Calculated properties

Within r2SCAN meta-GGA, Re5RuN2 (P2/m) is found to have a surface energy of the easiest face's energetically favored termination at the upper limit of the N chemical potential of 1.07 J m⁻² and an electron work function for the energetically most favorable surface orientation and termination in the nitrogen-rich limit of 6.28 eV. Zr₃AlN (Cmcm, #63) was studied in r2SCAN meta-GGA, where its surface energy of the easiest face's energetically favored termination at the upper limit of the N chemical potential equals 1.81 J m⁻² and its electron work function for the energetically most favorable surface orientation and termination in the nitrogen-rich limit equals 3.73 eV. CuW₂N₃ (P6̄m2, #187) (rich: N) was studied in r2SCAN meta-GGA, where its surface energy of the easiest face's energetically favored termination at the upper limit of the N chemical potential equals 2.08 J m⁻² and its electron work function for the energetically most favorable surface orientation and termination in the nitrogen-rich limit equals 7.28 eV. Within r2SCAN meta-GGA, Ti₃₀W₇N₃₉ (P3̄1m, #162) (rich: N) is found to have a surface energy of the easiest face's energetically favored termination at the upper limit of the N chemical potential of 1.66 J m⁻². Re₇CN₂ (P6₃/mmc, #194) was studied in r2SCAN meta-GGA, where its surface energy of the easiest face's energetically favored termination at the upper limit of the N chemical potential equals 1.33 J m⁻² and its electron work function for the energetically most favorable surface orientation and termination in the nitrogen-rich limit equals 6.75 eV. Within r2SCAN meta-GGA, TiRe3N6 (P63/mcm) (rich: N) is found to have a surface energy of the easiest face's energetically favored termination at the upper limit of the N chemical potential of 0.87 J m⁻².